First-principles data

Formula	Case	Theory	Remark	Result
monoclinic gallium oxide	N_O-Ca_Ga complex, charge +3, spin 1/2, on the O site with 3 Ga at a mean 1.91 Å and the Ga site with 6 O at a mean 2.00 Å, about C1 symmetry, nucleus: Ga with 4 O at 1.78 to 2.02 Å, 2.76 Å from the atom with the most spin	HSE06 hybrid DFT	-	C_Q(⁶⁹Ga) 60.4 MHz; η_Q 0.27; integrated spin magnetization in the atom's Voronoi volume 0.009 electrons; s contribution to the site's PAW-sphere spin magnetisation 0.003 electrons; p-projected spin magnetization within the atom's PAW sphere 0.007 electrons; d-projected spin magnetization within the atom's PAW sphere 0.003 electrons
hexagonal gallium nitride	N_i-Fe_Ga complex, charge +1, spin 5/2, about C1 symmetry, nucleus: Ga with 4 N at 1.90 to 2.01 Å, 3.47 Å from the atom with the most spin	r2SCAN on HSE06 geometries	a state with opposed spins is lower; not HSE06's ground state	C_Q(⁶⁹Ga) 48.1 MHz; integrated spin magnetization in the atom's Voronoi volume 0.038 electrons